formula; system; functional; remark; result
hydroxylated monoclinic ZrO2(001) surface bearing 7.5 bridging OH/nm², after 3.7 OH/nm² were substituted by F; 1.07 nm² cell; r2SCAN+rVV10; -; "mean Bader charge before the modification (surface Zr bonded to 1 F of the added atoms) 2.66 e; mean Bader charge after the modification (surface Zr bonded to 1 F of the added atoms) 2.68 e; mean length of the intact back bonds to O before the modification (surface Zr bonded to 1 F of the added atoms) 2.139 Å; mean length of the intact back bonds to O after the modification (surface Zr bonded to 1 F of the added atoms) 2.137 Å"
clean Rh(100) surface after uptake of 7.0 Cl atoms/nm²; 1.15 nm² cell; r2SCAN+rVV10; "its electronic state is in doubt; r2SCAN+rVV10's magnetism here may be an artefact"; "mean Bader charge before the modification (surface Rh bonded to 2 Cl of the added atoms) -0.04 e; mean Bader charge after the modification (surface Rh bonded to 2 Cl of the added atoms) 0.18 e; mean length of the intact back bonds to Rh before the modification (surface Rh bonded to 2 Cl of the added atoms) 2.650 Å; mean length of the intact back bonds to Rh after the modification (surface Rh bonded to 2 Cl of the added atoms) 2.666 Å"
initially bare 4H-SiC(11-20), after adsorbing 1.9 F per nm²; 1.07 nm² cell; r2SCAN+rVV10; -; "mean Bader charge before the modification (surface Si bonded to 1 F of the added atoms) 2.76 e; mean Bader charge after the modification (surface Si bonded to 1 F of the added atoms) 3.07 e; mean length of the intact back bonds to C before the modification (surface Si bonded to 1 F of the added atoms) 1.796 Å; mean length of the intact back bonds to C after the modification (surface Si bonded to 1 F of the added atoms) 1.850 Å"
hydroxylated α-Al2O3(1-102), with 4.1 terminal OH and 4.1 bridging OH per nm², after adsorbing 1.6 HF per nm²; 1.22 nm² cell; r2SCAN+rVV10; the starting surface has a lower form; "mean Bader charge before the modification (surface O bonded to 1 H of the added atoms) -1.40 e; mean Bader charge after the modification (surface O bonded to 1 H of the added atoms) -1.36 e"
α-quartz SiO2(10-10) with 7.6 vicinal silanols per nm², after replacing 5.3 OH per nm² by Cl; 1.31 nm² cell; r2SCAN+rVV10; -; "mean Bader charge before the modification (surface Si bonded to 1 Cl of the added atoms) 3.35 e; mean Bader charge after the modification (surface Si bonded to 1 Cl of the added atoms) 3.29 e; mean length of the intact back bonds to O before the modification (surface Si bonded to 1 Cl of the added atoms) 1.618 Å; mean length of the intact back bonds to O after the modification (surface Si bonded to 1 Cl of the added atoms) 1.613 Å"
monolayer MoS2, after adsorbing 1.4 H per nm²; 1.40 nm² cell; r2SCAN+rVV10; -; "mean Bader charge before the modification (surface S bonded to 2 H of the added atoms) -0.66 e; mean Bader charge after the modification (surface S bonded to 2 H of the added atoms) -0.23 e; mean length of the intact back bonds to Mo before the modification (surface S bonded to 2 H of the added atoms) 2.403 Å; mean length of the intact back bonds to Mo after the modification (surface S bonded to 2 H of the added atoms) 2.515 Å"
initially bare InP(110), after adsorbing 1.4 N per nm²; 1.47 nm² cell; r2SCAN+rVV10; "a rebuilt layer, which a real surface needn't reach; this coverage is unstable against its neighbours, or a lower structure was missed"; "mean Bader charge before the modification (surface P bonded to 2 N of the added atoms) -0.82 e; mean Bader charge after the modification (surface P bonded to 2 N of the added atoms) 1.94 e"
initially clean monoclinic WO3(001) with 2.8 HBr per nm² adsorbed; 1.08 nm² cell; r2SCAN+rVV10; -; "mean Bader charge before the modification (surface W bonded to 1 Br of the added atoms) 3.12 e; mean Bader charge after the modification (surface W bonded to 1 Br of the added atoms) 3.05 e; mean length of the intact back bonds to O before the modification (surface W bonded to 1 Br of the added atoms) 1.903 Å; mean length of the intact back bonds to O after the modification (surface W bonded to 1 Br of the added atoms) 1.900 Å"
initially bare NbN(100) with 7.7 × 10¹⁴ N cm⁻² replaced by O; 0.78 nm² cell; r2SCAN+rVV10; a rebuilt layer, which a real surface needn't reach; "mean Bader charge before the modification (surface Nb bonded to 1 O of the added atoms) 1.68 e; mean Bader charge after the modification (surface Nb bonded to 1 O of the added atoms) 1.51 e; mean length of the intact back bonds to N before the modification (surface Nb bonded to 1 O of the added atoms) 2.218 Å; mean length of the intact back bonds to N after the modification (surface Nb bonded to 1 O of the added atoms) 2.210 Å"
HCl-modified AlN(0001) (2.0 HCl adsorbed per nm², top Al initially 75% OH-capped and 25% H2O-capped); 1.00 nm² cell; r2SCAN+rVV10; "a rebuilt layer, which a real surface needn't reach; the polar slab has an unscreened field; the starting surface has a lower form"; "mean Bader charge before the modification (surface N bonded to 2 H of the added atoms) -2.49 e; mean Bader charge after the modification (surface N bonded to 2 H of the added atoms) -1.72 e; mean length of the intact back bonds to Al before the modification (surface N bonded to 2 H of the added atoms) 1.884 Å; mean length of the intact back bonds to Al after the modification (surface N bonded to 2 H of the added atoms) 1.918 Å"
initially bare GaAs(110), after adsorbing 11.8 Br per nm²; 1.35 nm² cell; r2SCAN+rVV10; a rebuilt layer, which a real surface needn't reach; "mean Bader charge before the modification (surface Ga bonded to 1 Br of the added atoms) 0.72 e; mean Bader charge after the modification (surface Ga bonded to 1 Br of the added atoms) 0.82 e; mean length of the intact back bonds to As before the modification (surface Ga bonded to 1 Br of the added atoms) 2.451 Å; mean length of the intact back bonds to As after the modification (surface Ga bonded to 1 Br of the added atoms) 2.442 Å"